Calculated properties

Hf$_4$TiN$_5$ (110) (#87), 5.0 Å film
functional: DFT (r2SCAN)
average nearest-neighbor distance: 2.118 Å
slab thickness between the outermost nuclei: 3.902 Å
separation of the closest pair of atoms: 2.099 Å

RhGe4 (P3121), (10-10) surface, 14.3 Å film
functional: DFT (r2SCAN)
computed energy band gap: 0.00 eV
experimental value: bulk RhGe4 (hexagonal, P3121): band gap = 0 eV (a metal, no gap)

VCo$_3$Ga$_2$ (110) (#123), 7.6 Å film
functional: DFT (r2SCAN)
average nearest-neighbor distance: 2.392 Å
slab thickness between the outermost nuclei: 6.151 Å
separation of the closest pair of atoms: 2.260 Å

Y4SeS2 (R-3m), Cl substituting for S, 1 in 8
functional: hybrid DFT (HSE06)
substitution energy: 1.93 eV